With ωB97M-V//ωB97X-D3(BJ), we obtain for the gas-phase dissociation Zr(NH2)2(NMe2)⁻ → Zr(NH2)(NMe2)⁻ + NH2 (remark: not checked against measurements) a dissociation energy at 0 K of 4.13 eV.

Calculations on an O atom (bonded to 2 In and 1 Ga at 1.83 to 2.17 Å) in a-In–Ga–Zn–O with cation ratio In:Ga:Zn = 4:2:3 (pristine, quenched model 1) with r²SCAN (remark: such values missed their lab check; a learned potential made the glass) yield a quadrupole coupling C_Q of ¹⁷O of 4.57 MHz and a field-gradient asymmetry η of 0.47.

Calculations on the gas-phase reaction GaMe2(iPr) → GaHMe2 + propene with PBE0-D3(BJ) (remark: not checked against measurements) yield a reaction enthalpy at 298 K of 103.1 kJ/mol and a reaction entropy at 298 K and 1 bar of 152 J/(mol K).

Calculations on a H–O defect pair (H_i–O_Se) in 2H-WSe2 (P6_3/mmc) (2H polytype, at the measured lattice, charge -1, atom: O with 1 H at 1.00 Å and 3 W at 2.21 Å, part of the defect) with HSE06 ΔSCF on r2SCAN geometries (remark: such values missed their lab check) yield a core-level O 1s binding-energy shift (relative to O on Se's site at charge 0) of 1.05 eV.